Computed values

Task: estimate the r2SCAN result for the (100) face of cubic FeGe.
Answer: surface energy 1.31 J/m²

Q: What does r2SCAN give for the (120) face of tetragonal Zn₅SeS₄ [I-4]?
A: The surface energy is 0.52 J/m².

Q: What does r2SCAN give for the (010) surface of NbWMo [Fmm2]?
A: The surface energy is 2.95 J/m².

Q: What does r2SCAN give for the (20-1) surface of Ru2Ir3 [C2/c]?
A: The surface energy is 2.63 J/m².

Q: What does r2SCAN give for the (100) face of monoclinic Cu₄CdSi₂S₇ [Cc]?
A: The surface energy is 0.49 J/m².

Task: estimate the r2SCAN result for the (10-10) surface of Ra5Nb4O15 [P-3m1].
Answer: surface energy 0.79 J/m²

Q: What does r2SCAN give for the (100) face of monoclinic Sr₃Ni₂Ga₃ [C2/m] (no spin)?
A: The surface energy is 0.61 J/m².

Q: What does r²SCAN+rVV10 give for the (110) face of tetragonal AuCd₈In₁₅Ge₈As₃₂ [I-4]?
A: The surface energy is 0.69 J/m².

Task: estimate the r2SCAN result for the (103) surface of Sc2Mg3Co [P4/mmm].
Answer: surface energy 1.11 J/m²

Task: estimate the r2SCAN result for the (010) face of orthorhombic LaSc₁₅Mo₈O₄₈ [Fmm2].
Answer: surface energy 0.82 J/m²

Task: estimate the r2SCAN result for the (0001) surface of Cu3PO4 [P-3m1].
Answer: surface energy 0.18 J/m²

Task: estimate the r2SCAN result for the (011) surface of ThRu2B2 [Fddd].
Answer: surface energy 2.23 J/m²